Calculated properties

Within GGA-PBEsol, rhombohedral NaNCSe (No. 160) is found to have a volume of 21.6 Å³ per atom.

Within r²SCAN, cubic LiNi2Si (No. 225) is found to have a volume of 10.4 Å³ per atom.